First-principles data

OH-terminated amorphous SiO2 (4.1 OH nm⁻²), reaction O-H* + MoCl5 → O-MoCl4* + HCl at a full inhibitor layer of 1,3-dimethylimidazol-2-ylidene (bound by IMe + H* → C5H9N2*; 0.7 per nm²), surface cell area 1.45 nm², p = 10 Pa by transition-state theory on rev-vdW-DF2//r2SCAN+rVV10 (remark: not checked against measurements; one patch of a glass that a learned potential made; the slab has a lower form; with estimated vibrations) => Arrhenius activation energy of the surface reaction starting from the adsorbed state at 400 °C 1.77 eV, log10 k_fwd (k_fwd in s⁻¹, adsorbed reactant) at 400 °C 0.0, log10(k_−1/s⁻¹) for the reverse step at 400 °C 10.0, log10 of the reaction probability per impingement at T = 400 °C -3.7
hydroxylated m-HfO2(-111) slab with 2.3 singly coordinated and 2.3 bridge-bonded OH groups per nm² of surface, O atom (bonded to N, and to Hf of the surface) of intact adsorbed N2O, adsorbed at a surface density of 0.76 × 10¹⁴ per cm² by r2SCAN on r2SCAN+rVV10 geometries => ground-state partial charge on O from Bader analysis -0.42 e
dissociation step *SiH(CH3)3 → *SiH(CH3)2 + *CH3 on the (0001) facet of Co by optB88-vdW//rev-vdW-DF2 (remark: the same calculation in rev-vdW-DF2 missed its lab check; it probably has a faster way to split) => energy barrier for the surface reaction from the adsorbed initial state 1.47 eV, apparent activation energy relative to the gas-phase reactant 0.96 eV
amorphous In-Zn oxide (In:Zn = 1:1), O atom (neighbours Zn at 1.90 Å (which has 4 O), Zn at 2.04 Å (4 O), In at 2.11 Å (6 O), In at 2.21 Å (6 O)), defect-free, quenched sample 1, 1 eV broadening, energy scale calibrated to ZnO's measured peak by r2SCAN with half a core hole (remark: such values missed their lab check; a learned potential made the glass) => rising-edge energy at 0.25 Mb in the O K-edge absorption spectrum 531.59 eV, spectral centroid Ec of the oxygen K-edge absorption in the range 528 to 548 eV 538.86 eV, X-ray absorption peak energy Ep (O K edge, 1st of 2 peaks) 535.2 eV, position of the 2nd of 2 oxygen K-edge absorption peaks 538.2 eV